Q: What does DFT-HSE06 give for a Si atom (bonded to 4 O at 1.55 to 1.76 Å; 2.3 Å from the defect's centre; 0.2 Å into the amorphous Al2O3 from the interface) at an O vacancy with added H (charge +3; 1.9 Å into the amorphous Al2O3 from the interface) in a stack of a-Al<sub>2</sub>O<sub>3</sub>/a-SiO<sub>2</sub> stack (remark: one small model of the interface; includes a wider rearrangement of the stack; atoms move off their sites; the passivant doesn't stay bonded at the defect)?
A: The intrinsic-atomic-orbital (IAO) charge of Si (ground state) is 1.79 e.

Q: What does LAK on r2SCAN+rVV10 geometries give for 2H-phase MoTe<sub>2</sub> (P63/mmc) with 12.5% substitution of Ta for Mo (dopant density 1.6×10²¹ cm⁻³) (layered bulk, neutral dopants in a periodic supercell, undoped r2SCAN+rVV10 lattice parameters, without SOC) (remark: not checked against measurements)?
A: The Fermi level below the valence band edge (undoped host with as many holes in rigid bands) is 0.211 eV and the density of states at the Fermi level (undoped host with as many holes in rigid bands) is 1.7e+22 per eV per cm³.

Q: What does optB88-vdW//rev-vdW-DF2 give for CH<sub>3</sub>NH<sub>2</sub>(ads) → CH<sub>2</sub>NH<sub>2</sub>(ads) + H(ads) on the Mo(321) surface (remark: not checked against measurements)?
A: The reaction energy (each species adsorbed separately) is -0.65 eV.

Task: estimate the ωB97M-V/SMD//B3LYP-D4 with no outer waters result for the displacement of H<sub>2</sub>O from [V(H<sub>2</sub>O)<sub>6</sub>]³⁺ by NH<sub>3</sub> to form [V(NH<sub>3</sub>)(H<sub>2</sub>O)<sub>5</sub>]³⁺ in aqueous solution (remark: this method missed its lab check; the method's mean absolute error on like measurements is 8.1 log units).
Answer: log10 of the binding constant at 25 °C 5.9 and standard Gibbs energy of reaction at 25 °C -33.4 kJ/mol

Task: estimate the r2SCAN + Boltzmann transport with a constant relaxation time result for Ta<sub>2</sub>Te<sub>3</sub> [C2/m, No. 12] (r2SCAN-optimized geometry with lattice parameters b < c < a) (remark: this method missed its lab check on Hall coefficients for a constant mean free path; without dispersion, so weakly bound layers or chains may lie too far apart; so anisotropic that a polycrystal's value can lie far from the mean).
Answer: ordinary weak-field Hall coefficient at 295 K (negative if electron-like) (averaged over directions) -8.11 ×10⁻¹⁰ m³/C

Task: estimate the HSE06 (partly with r2SCAN force constants) + T-matrix and Boltzmann transport result for interstitial Na (Na<sub>i</sub>) in zinc-blende Ge<sub>0.5</sub>Si<sub>0.5</sub> (ordered host, 1×10²⁰ defects per cm³ in charge state +1, excluding free-carrier scattering) (remark: the same calculation in r2SCAN missed its lab check on dopants that give free carriers; the real, disordered material conducts heat much less well).
Answer: lattice thermal conductivity at 300 K (free paths limited by boundaries to 20 nm) 8.32 W/(m K), lattice thermal conductivity at 300 K (free paths limited by boundaries to 100 nm) 19.3 W/(m K) and lattice thermal conductivity at 300 K (free paths limited by boundaries to 1000 nm) 45.4 W/(m K)

Task: estimate the detailed balance with unit sticking on optB88-vdW//rev-vdW-DF2 result for cyclo[CH2CH2CH2CHCH] adsorbed on N-terminated ε-TaN(10-11) (remark: the same calculation in rev-vdW-DF2 missed its lab check on binding energies).
Answer: log10 of the desorption rate constant in s⁻¹ (200 °C) -2.9, log10 of the desorption rate constant in s⁻¹ (300 °C) 0.8 and log10 of the desorption rate constant in s⁻¹ (400 °C) 3.3

Task: estimate the B2GP-PLYP-D3(BJ)//ωB97X-D3(BJ) result for the gas-phase ion-pair formation e⁻ + GaMe2(NHtBu) → GaMe2⁻ + NHtBu⁺ (rearranged) + e⁻ (remark: not checked against measurements).
Answer: thermochemical threshold energy at 0 K 7.74 eV